DFT results

- monoclinic Ge2SeS [Cm]: LDA (remark: doubtful: it includes the strain energy of another functional's geometry) energy relative to the composition-weighted average of GeSe and GeS in their R-3m forms 1.246 meV per atom